First-principles data

α-cristobalite SiO2(101) with 2.4 OSiMe3 and 2.4 OH per nm², Cl atom (in a molecule with no bond to the surface; bonded to 3 F) of intact adsorbed ClF3, coverage 0.61 per nm² by r2SCAN+rVV10 (remark: one of several forms of this termination; at best metastable, as a reacted form is lower) => shortest bond length Cl-F 1.63 Å, longest bond length Cl-F 1.78 Å, height above the adsorbate-free surface's top heavy atom -1.3 Å
silicon (100) surface (2×1) whose dimers each carry one hydrogen atom and one NH2 group, with all the groups on the same side of the row, Cl atom (bonded to 3 F, and to N of the surface) of intact adsorbed ClF3, coverage 0.85 × 10¹⁴ cm⁻² by r2SCAN+rVV10 (remark: at best metastable, as a reacted form is lower) => shortest bond length Cl-F 1.79 Å, longest bond length Cl-F 1.83 Å, bond length Cl-N (to the surface) 2.05 Å, height above the adsorbate-free surface's top heavy atom 0.8 Å